bare W(110) slab, surface W atom (bonded to H and 10 W, and to Br of the adsorbate; 0.1 Å above the adsorbate-free surface's top heavy atom) beside reacted HBr (split into Br (on W) and H (on W)), coverage 0.88 per nm²
functional: RPBE ΔSCF on r2SCAN+rVV10 geometries
remark: its lab check passed, but had no case like this; other products may be lower
BE(W 4f7/2) relative to the Fermi edge with single-line experimental calibration: 31.36 eV
W 4f7/2 relative binding energy (substrate line set to zero): -0.03 eV